Computed values

| formula | case | functional | result |
|---|---|---|---|
| gaseous AlH2(OH)⁺ | doublet, cation of: dihydrido(hydroxo)aluminium | ωB97X-D3(BJ) | Hirshfeld charge q(Al) 0.93 e; minimum Hirshfeld atomic charge among terminal H atoms on the central Al -0.02 e; highest Hirshfeld charge on a terminal H atom bonded to the central Al 0.20 e; sum of Hirshfeld atomic charges over the OH ligand -0.10 e; net Hirshfeld spin population at the Al site 0.17; lowest Hirshfeld spin on a single terminal H at the Al centre 0.08 |
| gaseous AlMe(PH3) | name: methyl(phosphine)aluminium | ωB97X-D3(BJ) | Hirshfeld charge q(Al) 0.12 e; q_Hirshfeld(CH₃) -0.26 e; phosphine Hirshfeld charge 0.14 e |
| gaseous Al(NEtMe2) | name: (ethyldimethylamine)aluminium | ωB97X-D3(BJ) | Hirshfeld charge q(Al) -0.21 e; Hirshfeld charge on the ethyldimethylamine ligand 0.21 e; net Hirshfeld spin population at the Al site 0.84; Hirshfeld spin population on the ethyldimethylamine ligand 0.15 |
| gaseous AlH2(SiMe3)⁺ | doublet, cation of: dihydrido(trimethylsilyl)aluminium | ωB97X-D3(BJ) | Hirshfeld charge q(Al) 0.56 e; Hirshfeld charge on each terminal H atom bonded to the central Al -0.10 e; Hirshfeld charge on the trimethylsilyl ligand 0.65 e; net Hirshfeld spin population at the Al site 0.28; Hirshfeld spin population on each terminal H atom bonded to the central Al 0.03; Hirshfeld spin population on the trimethylsilyl ligand 0.65 |